Simulation summary

Task: estimate the scalar-relativistic r2SCAN result for the Be + Ni system (two neutral atoms in free space) (lowest-energy electronic state found).
Answer: ε_HOMO(R = 1.4 Å) -4.09 eV, ε_HOMO(R = 1.5 Å) -3.85 eV and ε_HOMO(R = 1.6 Å) -3.66 eV

Task: estimate the DFT-HSE06 result for fluorine substituting for oxygen in amorphous indium gallium zinc oxide (In:Ga:Zn = 2:3:1) (O site, originally CN = 4 with r(Ga–O) = 1.87, 2.04 Å and r(In–O) = 2.26, 2.41 Å) (remark: a learned potential made the glass; not checked against measurements; one site in one model; may include the glass's own relaxation).
Answer: charge-state transition level (+/−) under the CBM -0.85 eV

Task: estimate the DD-RSH-CAM result for Ca replacing Ga (Ca_{Ga}) in ZnInGaO4 (space group No. 160) (remark: a lower state may be missing; a further charge may be stable; this method missed its lab check).
Answer: lowest value of q among the stable charge states -1 e

Q: What does DD-r2SCAN give for P replacing O (P_{O}) in α-quartz SiO2 (space group No. 154) (μ_tot(q = +1) = 2 μB, μ_tot(q = 0) = 1 μB) (remark: the spin is unsure)?
A: The charge-state transition level (+/0) referenced to the VBM is 3.97 eV and the charge-state transition level (+/0) under the CBM is 6.61 eV.

Task: estimate the a collision-limit estimate on PBE0-D3(BJ) result for the gas-phase reaction SnMe2Cl2 → SnMeCl2 + Me (remark: not checked against measurements).
Answer: log10 of the upper limit to the high-pressure-limit rate constant (s⁻¹) at 200 °C -11.9, log10 of the upper limit to the high-pressure-limit rate constant (s⁻¹) at 300 °C -6.6 and log10 of the upper limit to the high-pressure-limit rate constant (s⁻¹) at 400 °C -2.8

Task: estimate the r2SCAN on r2SCAN+rVV10 geometries result for intact adsorbed MoO2Cl2 on hydroxylated m-HfO2(-111) with terminal and bridging OH coverages of 2.3 and 2.3 nm⁻² (θ = 0.76 nm⁻²).
Answer: vacuum-level shift upon adsorption (vs. the adsorbate-free surface) 0.51 eV

Task: estimate the r2SCAN on r2SCAN+rVV10 geometries result for a P atom (bonded to 3 Cl, and to Si of the surface) of intact adsorbed PCl3 on bare Si(100), with buckled dimers (p(2×2)) (coverage 0.85 per nm²) (remark: at best metastable, as a reacted form is lower).
Answer: Bader charge on P in the ground state 1.41 e

Q: What does r2SCAN+rVV10 give for the reaction O(surface) + F2(g) → 2 F(surface) + 1/2 O2(g) on initially bare anatase TiO2(101), after replacing 0.9 O per nm² by 2 F each (1.16 nm² cell) (remark: not checked against measurements)?
A: The average ΔE of reaction over the coverage range from zero to the present coverage is -4.69 eV.

Task: estimate the r2SCAN+rVV10 with HSE06 band edges result for the Si interstitial (Si_{i}) in AlSb (remark: a lower state may be missing; a further charge may be stable).
Answer: q_max (stable charge states) 2 e

Task: estimate the LDA on r2SCAN+rVV10 geometries result for a slab model of the monoclinic Hf0.5Zr0.5O2 (100) surface (P21/c, free-standing, 6 cation layers) (alternating Hf and Zr planes, 3 H2O adsorbed per 27 Å² cell on each surface) (remark: the same calculation in r2SCAN+rVV10 missed its lab check).
Answer: E_surf (mean of both faces, relative to the crystal and free H2O at 0 K) -0.95 J/m² and average adsorption energy E_ads per H2O molecule, referenced to the clean slab (negative if favourable) -1.638 eV

Q: What does DFT (LDA) give for Sc-substituted GaN in the layered hexagonal phase, kept flat, with Sc at 8.33% cation-site occupancy (film constrained in plane to the (0001) net of the wurtzite phase, equibiaxial strain 0%, alloy modeled by one Ga44Sc4N48 SQS) (remark: not checked against measurements)?
A: The a-axis length is 3.180 Å and the lattice constant c is 4.966 Å.

Q: What does r2SCAN+rVV10 on rescaled r2SCAN geometries give for the N interstitial (N_{i}) in OsAl (space group No. 221) (at 1 bar N2, assuming no compound formation) (remark: not checked against measurements)?
A: The log₁₀ ceq (dissolved N atoms per host atom, T = 100 °C) is -16.6, the log₁₀ ceq (dissolved N atoms per host atom, T = 400 °C) is -11.2 and the log₁₀ ceq (dissolved N atoms per host atom, T = 800 °C) is -8.6.

Q: What does r2SCAN+rVV10 give for a C atom (bonded to 3 H and C; one of 3 alike) of intact adsorbed (2,4-dimethylpentadienyl)(ethylcyclopentadienyl)ruthenium on Ru(0001) with one hcp-bound O atom per four top-layer Ru atoms (2×2 periodicity) (θ = 0.99 nm⁻²)?
A: The d_min(C–H) is 1.09 Å, the d_max(C–H) is 1.10 Å, the C-C bond distance is 1.50 Å and the vertical distance above the highest heavy atom of the adsorbate-free surface is 2.4 Å.

Task: estimate the r2SCAN+rVV10 with HSE06 band edges result for the W interstitial (W_{i}) in monoclinic As2Se3 (at the chemical-potential limit giving the lowest formation energy, Δμ(W) = -1.38 eV (elemental reference)) (remark: a lower state may be missing; not checked against measurements).
Answer: energy of formation for net charge +3 with the electron chemical potential at the VBM 1.59 eV, energy of formation for net charge +2 with the electron chemical potential at the VBM 1.76 eV, energy of formation for net charge +1 with the electron chemical potential at the VBM 2.25 eV, energy of formation for net charge 0 with the electron chemical potential at the VBM 3.15 eV, energy of formation for net charge -1 with the electron chemical potential at the VBM 4.79 eV and energy of formation for net charge -2 with the electron chemical potential at the VBM 6.16 eV

Q: What does DFT-r2SCAN give for B segregated at the Σ9 (221)[1-10] symmetric tilt grain boundary in fcc Cu (one Cu atom replaced by solute per 0.77 nm² of GB, 0.5 Å from the boundary plane) (remark: this method missed its lab check)?
A: The energy of the segregated solute minus that of the solute on an interstitial site in bulk Cu is -0.82 eV.

Task: estimate the rev-vdW-DF2 result for the reaction Ir(C2H4)2(acac)* → Ir(C2H4)(acac)* + C2H4* on Ir(211) (acac: acetylacetonate) (remark: this method puts whole depositions too far uphill).
Answer: reaction energy with each species adsorbed separately -2.37 eV